crystal, symmetry, system, theory, total spin population on the O atoms [electrons], total spin population on the Sc atoms [electrons], total spin population on the Y atoms [electrons]
cubic Y₂O₃, Ia3̄, "Sc-for-Y substitution, S = 1/2 center of charge +1 and roughly C1 symmetry, on the Y site coordinated by 6 O at 2.28 Å on average", r2SCAN on HSE06 geometries, 1.04, -0.01, -0.03